{"compound": "La3In2Ga3O12", "space_group": "Ia-3d", "method": "r2SCAN", "rms displacement along one axis at 0 K (La) [Å]": 0.032, "rms displacement along one axis at 0 K (In) [Å]": 0.032, "rms displacement along one axis at 0 K (Ga) [Å]": 0.036, "rms displacement along one axis at 0 K (O) [Å]": 0.055}
{"compound": "tetragonal ordered Mg0.5Cd0.5S", "space_group": "I41/amd, no. 141", "method": "r2SCAN", "rms displacement along one axis at 0 K (Mg) [Å]": 0.062, "rms displacement along one axis at 0 K (Cd) [Å]": 0.042, "rms displacement along one axis at 0 K (S) [Å]": 0.053}
{"compound": "Cu2GeSe3", "space_group": "Cc", "method": "r2SCAN", "rms displacement along one axis at 0 K (Cu) [Å]": 0.053, "rms displacement along one axis at 0 K (Ge) [Å]": 0.042, "rms displacement along one axis at 0 K (Se) [Å]": 0.043}
{"compound": "cubic Ba4NaB3N6", "space_group": "Im-3m, no. 229", "method": "r2SCAN", "rms displacement along one axis at 0 K (Na) [Å]": 0.068, "rms displacement along one axis at 0 K (Ba) [Å]": 0.041, "rms displacement along one axis at 0 K (B) [Å]": 0.062, "rms displacement along one axis at 0 K (N) [Å]": 0.069}